formula, space group, theory, result
titanium tantalum selenide TiTaSe4, P-6m2, PBE+D3(BJ), density 7.089 g/cm³; mean distance to the nearest neighbour 2.578 Å; lattice constant a 3.435 Å; lattice constant c 12.49 Å; mean distance from the Ta site to its 6 nearest neighbours 2.599 Å
indium aluminum oxide InAlO3, C2/m, DFT-LDA, volume 10.6 Å³ per atom